HSE06 predicts that Sc2Ga2O5 in P63/mmc has a theoretical Eg of 2.34 eV.
HSE06 predicts that rhombohedral FeLi4H6 in R-3c has a theoretical Eg of 3.89 eV.
HSE06 gives monoclinic SnAl2In2Te4 in C2 a theoretical Eg of 1.80 eV.
r²SCAN gives ScTi3S4 in P-6m2 a theoretical Eg of 0.00 eV.
HSE06 gives monoclinic ScGd3O6 in P21/c a theoretical Eg of 6.15 eV.
r²SCAN gives Mo2RuAl4B2 in Cmmm a theoretical Eg of 0.00 eV.
r²SCAN gives tetragonal Ti2La2O5S2 in I4/mmm a theoretical Eg of 1.26 eV.
HSEsol gives orthorhombic ZnCs2O2 in Ibam a theoretical Eg of 3.49 eV.